First-principles data

At the PBEsol on HSE06 geometries level, a Be substitutional on Si paired with a P substitutional on Si in 4H-SiC in P6_3mc, no. 186 (4H polytype, charge 0, spin 1/2, on the hexagonal site of Si and the quasi-cubic site of Si, about C1 symmetry, nucleus: Be with 3 C at 1.81 to 1.87 Å, part of the defect, 2.28 Å from the atom with the most spin) shows an isotropic ⁹Be hyperfine coupling a of 0.05 MHz, an axial ⁹Be hyperfine coupling b (A∥ = a + 2b) of -1.13 MHz, a quadrupole coupling eQVzz/h of ⁹Be of 1.44 MHz and a net spin on the atom (in its Voronoi cell) of 0.052 electrons.

At the PBEsol on HSE06 geometries level, a Be substitutional on Ga paired with a Mn substitutional on Ga in wurtzite GaN in P6_3mc, no. 186 (charge +1, spin 1, about Cs symmetry, nucleus: Be with 3 N at 1.73 Å, part of the defect, 3.43 Å from the atom with the most spin) shows an isotropic ⁹Be hyperfine coupling a of -0.19 MHz, an axial ⁹Be hyperfine coupling b (A∥ = a + 2b) of -0.29 MHz, a quadrupole coupling eQVzz/h of ⁹Be of 1.77 MHz and a net spin on the atom (in its Voronoi cell) of 0.008 electrons.

At the HSE06 hybrid DFT level, a Be substitutional in cubic C in Fd-3m, no. 227 (charge +1, spin 3/2, about Td symmetry, nucleus: Be with 4 C at 1.69 to 1.70 Å, part of the defect and with the most spin) shows an isotropic ⁹Be hyperfine coupling a of 3.04 MHz, an axial ⁹Be hyperfine coupling b (A∥ = a + 2b) of 0.00 MHz, a quadrupole coupling eQVzz/h of ⁹Be of 0.00 MHz, a net spin on the atom (in its Voronoi cell) of 0.329 electrons, a net s spin on the atom (in its PAW sphere) of -0.001 electrons and a net p spin on the atom (in its PAW sphere) of 0.291 electrons.

At the DD-PBE0 on HSE06 geometries level, a Be substitutional on B paired with a C substitutional on N in h-BN in P6_3/mmc, no. 194 (at the measured lattice, charge +1, spin 1/2, about Cs symmetry, nucleus: Be with 3 N at 1.67 to 1.88 Å and 1 C at 1.75 Å, part of the defect, 1.67 Å from the atom with the most spin) shows an isotropic ⁹Be hyperfine coupling a of 4.21 MHz, an axial ⁹Be hyperfine coupling b (A∥ = a + 2b) of 0.47 MHz, a quadrupole coupling eQVzz/h of ⁹Be of 0.37 MHz and a net spin on the atom (in its Voronoi cell) of 0.017 electrons.

According to DD-PBE0 on HSE06 geometries, a B substitutional on Al paired with a Be substitutional on Al in wurtzite AlN in P6_3mc, no. 186 (charge 0, spin 1/2, about C1 symmetry, nucleus: Be with 3 N at 1.70 to 1.71 Å, part of the defect, 2.74 Å from the atom with the most spin) has an isotropic ⁹Be hyperfine coupling a of 1.07 MHz, an axial ⁹Be hyperfine coupling b (A∥ = a + 2b) of -0.53 MHz, a quadrupole coupling eQVzz/h of ⁹Be of 2.13 MHz and a net spin on the atom (in its Voronoi cell) of 0.008 electrons.

At the r2SCAN on HSE06 geometries level, a Be substitutional on Ga paired with a vacant As site in cubic GaAs (charge +1, spin 1/2, about Cs symmetry, nucleus: Be with 3 As at 2.20 to 2.21 Å, part of the defect, 4.4 Å from the atom with the most spin) (remark: this charge is never the stable one) shows an isotropic ⁹Be hyperfine coupling a of -1.19 MHz, an axial ⁹Be hyperfine coupling b (A∥ = a + 2b) of -0.21 MHz, a quadrupole coupling eQVzz/h of ⁹Be of 1.64 MHz and a net spin on the atom (in its Voronoi cell) of 0.031 electrons.